Calculated properties

Sn substituting for In in Mg3Au2In in Pmc21 (1 in 4) was studied in r2SCAN+SOC, where its density of states N(E) averaged over approximately E_F ± 0.4 eV equals 0.277 states/eV per atom.